{"formula": "cubic SiAs4Te8", "sg": "F-43m, no. 216", "xc": "r2SCAN+rVV10", "ΔHf [eV/atom]": 0.01}